Li$_{3}$Mn$_{4}$O$_{8}$ (P2)
functional: r²SCAN+U
maximum atomic magnetic moment μ$_{max}$: 3.37 Bohr magnetons
saturation magnetisation μ_0M_s: 1.24 T
Fermi-level spin polarization magnitude: 100 %
E(lowest non-FM order) − E(FM): 17 meV per magnetic atom